Simulation summary

BaTiP2S8 (P-3, #147) by DFT (PBEsol) → volume 21.1 A^3/atom
CsRb2Ir3Te6 (Cm) by MACE-MPA-0 (machine-learned potential) → volume 30.5 A^3/atom
SrMg2TeO6 (R-3, #148), P = 2.5 GPa by r2SCAN+D4 → volume 12.4 A^3/atom
Hg2Pb2SSeTe2 (Cmm2, #35) by DFT-LDA → volume 34.4 A^3/atom